First-principles data

- CaLa2CrO6 in R-3: PBEsol+U volume 13 Å³/atom
- AuCu3Sn4 in P2/m, +3% uniaxial strain along [100]: DFT (PBEsol) volume 20 Å³/atom